When Sc-substituted m-phase HfO₂ (P21/c) with a Sc cation fraction of 12.5% and a compensating O-vacancy fraction of 3.12% (epitaxially strained to the (001) plane of the polar phase at 0% biaxial strain, in its own lowest-energy orientation, single Hf₂₈Sc₄O₆₂ SQS) is calculated with r2SCAN+rVV10, the mass density ρ is 9.408 g/cm^3 and the effective IR-active phonon frequency is 351 cm-1.